Computed values

formula; symmetry; functional; reciprocal of the direction-averaged inverse hole effective mass [m₀]
Al4HfO10Ti; Amm2; LDA; 1.031